Simulation summary

crystal  space group  method  formation energy [eV per atom]
CaCuGa2Al  I-4m2  r2SCAN meta-GGA  -0.4
Ti₄N  Cmmm, no. 65  r2SCAN meta-GGA  -0.8
PaF5  I4/m  r²SCAN+rVV10  -4.0
Ag₄CaCl₆  Cm, no. 8  r²SCAN+rVV10  -1.2
Bi₅Y₄Ca  Immm, no. 71  r²SCAN+rVV10  -1.1
Sn₄Rh  Ccce, no. 68  r2SCAN meta-GGA  -0.2
Cu₄Pd₇Cr  C2/m, no. 12  r2SCAN meta-GGA  -0.1
PtGeSb  P2₁/c, no. 14  r2SCAN meta-GGA  -0.5
Bi₃Pt₂Ca₂  C2/m, no. 12  r²SCAN+rVV10  -0.6
Mg2CoSi2  C2/m  r2SCAN meta-GGA  -0.2
AlCo₃Zr₂  P6₃/mmc, no. 194  r2SCAN meta-GGA  -0.3
AuAgMg₆  P6̄m2, no. 187  r2SCAN meta-GGA  -0.2